Calculated properties

Calculations on ThTc2Si2 [No. 139] with r2SCAN+DMFT at 600 K with a fixed double counting yield a relative DMFT spectral weight of the magnetic ions at the poorer gap edge (taken as 0 for no gap or a gap set by a wide band) of 0.00 %.